First-principles data

| compound | space group | case | method | remark | E_f [eV/atom] |
|---|---|---|---|---|---|
| Pd₃Se₄ | No. 12 | - | PET-OMAD-S (machine-learned potential) | - | -0.33 |
| Hf₄FeSi | No. 124 | - | DFT-LDA | doubtful: it includes the strain energy of another functional's geometry | -0.45 |
| CaMg₅Sn₆ | No. 12 | - | optPBE-vdW | doubtful: it includes the strain energy of another functional's geometry | -0.20 |
| ZrNiZn3 | P21/m | - | DFT (PBEsol) | - | -0.27 |
| Ti₅SbP₂ | No. 140 | - | HSE06 hybrid DFT | doubtful: it includes the strain energy of another functional's geometry | -1.09 |
| Fe₆BSiGe | No. 174 | - | r2SCAN meta-GGA | - | -0.19 |
| LaSeO₃F | No. 11 | - | SevenNet-l3i5+D3(BJ) (machine-learned potential) | - | -2.43 |
| Ta2WMo2 | Fmm2 | - | r2SCAN meta-GGA | - | -0.09 |
| Ta₄Ru₅Zn | No. 123 | - | r2SCAN+SOC | doubtful: it includes the strain energy of another functional's geometry | -0.42 |
| Cs₂Br₂Cl₃F | No. 156 | - | SevenNet-l3i5+D3(BJ) (machine-learned potential) | doubtful: it relaxed to a cell whose proportions differ from the given one's by over 8% | -1.40 |
| Fr₂ThI₆ | No. 164 | - | PET-MAD-S 1.6+D3(BJ) (machine-learned potential) | - | -1.88 |
| La2Cu2AsP | C2/m | - | DFT (PBEsol) | - | -1.00 |
| Hf2Zr7 | P-62m | - | r2SCAN+SOC | doubtful: it includes the strain energy of another functional's geometry | 0.02 |
| Ni₈CuAu | No. 12 | - | r2SCAN meta-GGA | - | 0.07 |
| PbSn₂Te₃ | No. 71 | - | N12 | doubtful: it includes the strain energy of another functional's geometry | -0.28 |
| Zr₃FeAl₃Si₂ | No. 189 | - | r2SCAN+rVV10 | - | -0.65 |
| Sr₃AlGaAs₄ | No. 5 | - | HSE06 hybrid DFT | - | -1.06 |
| Sc₄IrCo₂ | No. 166 | - | DFT (PBEsol) | - | -0.46 |
| VB₂F₈ | No. 12 | - | DFT-LDA | doubtful: it includes the strain energy of another functional's geometry | -2.84 |
| AcLaS4 | Cm | - | HSE06 hybrid DFT | - | -2.05 |
| ScGe₂ | No. 63 | - | r2SCAN+SOC | doubtful: it includes the strain energy of another functional's geometry | -0.59 |
| Sc₂IrNi₃ | No. 166 | - | r2SCAN meta-GGA | - | -0.64 |
| Fe₅CoPd₃Pt | No. 25 | - | PET-OMat-S (machine-learned potential) | - | -0.06 |
| ZrVO4F | C2/m | - | MS2 | doubtful: it includes the strain energy of another functional's geometry | -2.95 |
| h-W₂N₃ | - | two-dimensional (2D) nanosheet, 1L | PET-MAD-S 1.6 (machine-learned potential) | doubtful: it includes the strain energy of another functional's geometry | -0.21 |
| ordered HfTa₃Si₁.₅Ge₀.₅ | No. 5 | - | DFT (PBEsol) | - | -0.59 |
| TaW₈ | No. 139 | - | DFT (PBEsol) | - | -0.05 |
| V₃Mo | No. 71 | - | SOGGA | doubtful: it includes the strain energy of another functional's geometry | -0.07 |
| As3Se4 | R-3m | sheet, 1 layer | rev-vdW-DF2 | doubtful: it includes the strain energy of another functional's geometry | 0.00 |
| ordered In₀.₂Ga₀.₂Al₀.₆P | No. 44 | - | SCAN+rVV10 | doubtful: it includes the strain energy of another functional's geometry | -0.58 |
| Co₄NiPtAl₆ | No. 12 | - | DFT-LDA | doubtful: it includes the strain energy of another functional's geometry | -0.68 |
| TaNb3N4 | Imm2 | - | r2SCAN meta-GGA | - | -1.38 |